DFT results

| Compound | Symmetry | Method | net spin moment [Bohr magnetons per atom] |
|---|---|---|---|
| hexagonal Na1 P1 Sn1 | P6_3mc | r²SCAN | 0.0 |
| stibioclaudetite (SbAsO3) | - | r2SCAN+rVV10 | 0.0 |
| tetragonal Cu1 Li2 O4 V1 | I-42m | r2SCAN+rVV10 | 0.0 |
| orthorhombic Co3 Ga8 Y3 | Immm | r²SCAN | 0.0 |
| AlBrCl4 | C2/c | rev-vdW-DF2 | 0.0 |
| Y(NH2)3 | P63 | r2SCAN+D3 | 0.0 |
| hexagonal Sb1 Te1 Ti2 | P-6m2 | PBEsol | 0.0 |
| Na4Ba3SrH12 | Pm | r²SCAN | 0.0 |
| orthorhombic F3 Li4 P1 Zn1 | Cmcm | r²SCAN | 0.0 |
| monoclinic F5 K1 Ti1 | C2/m | r²SCAN | 0.0 |
| rhombohedral Hg1 S4 Sr1 Tl4 | R-3m | r2SCAN+rVV10 | 0.0 |
| cubic Pt1 Sr2 | Fm-3m | r²SCAN | 0.0 |
| tetragonal Lu4 Re1 Te2 | P4/mmm | r2SCAN+rVV10 | 0.0 |
| orthorhombic Cu2 Se4 Sn1 Zn1 | Pmm2 | r2SCAN+rVV10 | 0.0 |
| RbAu3Te2 | P-3m1 | r2SCAN+rVV10 | 0.0 |
| orthorhombic Ge1 O4 Sr2 | Pna2_1 | r²SCAN | 0.0 |
| orthorhombic As2 Pt1 Si2 | Pmmn | r²SCAN | 0.0 |
| orthorhombic Cs2 H4 Mg1 | Pnma | r2SCAN+rVV10 | 0.0 |
| tetragonal Bi2 Os1 Zr6 | I4/mmm | r²SCAN | 0.0 |
| hexagonal S1 Se3 Ti3 | P6_3/m | r²SCAN | 0.0 |
| LaAgPb | P63mc | r²SCAN | 0.0 |
| ZrTe3 | Pmmn | r2SCAN+D4 | 0.0 |
| tetragonal Nb1 O4 Rh1 | I4_1md | r2SCAN+rVV10 | 0.0 |
| cubic Al14 Ca1 Si6 Ti2 | Fd-3m | PBEsol | 0.0 |